First-principles data

At the r²SCAN level, GaAgB4S8 [P-4, #81] shows a ρ of 3.51 g/cm³, an energy above the convex hull of competing phases of 105 meV per atom and a cohesive energy Ec of 4.27 eV/atom. At the r²SCAN level, HgAlC2O6 [R-3, #148] shows a ρ of 5.06 g/cm³ and a cohesive energy Ec of 5.26 eV/atom.